Calculated properties

When BaRhPdIn2 (space group P4/nmm) is calculated with r2SCAN, the permittivity at 633 nm (ε1) is -8.9 and the permittivity at 633 nm (ε2) is 16.
We ran r2SCAN on Ti6C5 (space group C2/m) and found that its permittivity at 633 nm (ε1) is 9.2 and its permittivity at 633 nm (ε2) is 19.
We ran r2SCAN+rVV10 on ZrBi (space group P4/nmm) and found that its permittivity at 633 nm (ε1) is 8.4 and its permittivity at 633 nm (ε2) is 23.
We ran r2SCAN on Ta2V3Si (space group P63/mmc) and found that its permittivity at 633 nm (ε1) is -2.5 and its permittivity at 633 nm (ε2) is 29.
When Ni9AlSi2 (space group P4/mmm) is calculated with r2SCAN, the permittivity at 633 nm (ε1) is -13 and the permittivity at 633 nm (ε2) is 29.
When ScTi2Mo (space group P4/mmm) is calculated with r2SCAN, the permittivity at 633 nm (ε1) is 6.3 and the permittivity at 633 nm (ε2) is 22.
We ran r2SCAN on Sc6AuGa5 (space group Cmmm) and found that its permittivity at 633 nm (ε1) is 0.78 and its permittivity at 633 nm (ε2) is 23.
When HfV3B4 (space group Pmm2) is calculated with r2SCAN, the permittivity at 633 nm (ε1) is 3.1 and the permittivity at 633 nm (ε2) is 21.
We ran r2SCAN on Hf2ZrCu4Si4 (space group Immm) and found that its permittivity at 633 nm (ε1) is 12 and its permittivity at 633 nm (ε2) is 19.
When TiNbNi (space group Ima2) is calculated with r2SCAN, the permittivity at 633 nm (ε1) is -10 and the permittivity at 633 nm (ε2) is 26.
We ran r2SCAN on Pd4PtCu5 (space group P4/mmm) and found that its permittivity at 633 nm (ε1) is -8.3 and its permittivity at 633 nm (ε2) is 21.
We ran r2SCAN on Ti5Rh2In4 (space group Pbam) and found that its permittivity at 633 nm (ε1) is 0.87 and its permittivity at 633 nm (ε2) is 22.
We ran r2SCAN on Zr10WSb5 (space group I422) and found that its permittivity at 633 nm (ε1) is 1.8 and its permittivity at 633 nm (ε2) is 20.
When NdMgNi4 (space group F-43m) is calculated with r2SCAN, the permittivity at 633 nm (ε1) is -11 and the permittivity at 633 nm (ε2) is 19.
We ran r2SCAN+rVV10 on Nb2SeS3 (space group R-3m) and found that its permittivity at 633 nm (ε1) is 0.39 and its permittivity at 633 nm (ε2) is 5.1.
When LaCu11Al (space group C2/m) is calculated with r2SCAN, the permittivity at 633 nm (ε1) is -13 and the permittivity at 633 nm (ε2) is 14.
When LaMg3Ir2 (space group C2/m) is calculated with r2SCAN, the permittivity at 633 nm (ε1) is -2.9 and the permittivity at 633 nm (ε2) is 23.
We ran r2SCAN+rVV10 on Sb2Br9 (space group P-3m1) and found that its permittivity at 633 nm (ε1) is 2.3 and its permittivity at 633 nm (ε2) is 2.2.
We ran r2SCAN on NbAuZn4 (space group P6/mmm) and found that its permittivity at 633 nm (ε1) is 2.2 and its permittivity at 633 nm (ε2) is 13.
When La2Pd4InAl3 (space group P-4m2) is calculated with r2SCAN, the permittivity at 633 nm (ε1) is -9.9 and the permittivity at 633 nm (ε2) is 11.
When PrPdSb (space group P63/mmc) is calculated with r2SCAN, the permittivity at 633 nm (ε1) is 1.2 and the permittivity at 633 nm (ε2) is 19.
We ran r2SCAN on MgAuAs (space group F-43m) and found that its permittivity at 633 nm (ε1) is 7.9 and its permittivity at 633 nm (ε2) is 9.1.
When Mg6Pt2Ag (space group P-3m1) is calculated with r2SCAN, the permittivity at 633 nm (ε1) is -8.9 and the permittivity at 633 nm (ε2) is 13.
We ran r2SCAN on HoIrGe (space group Pnma) and found that its permittivity at 633 nm (ε1) is 6.2 and its permittivity at 633 nm (ε2) is 13.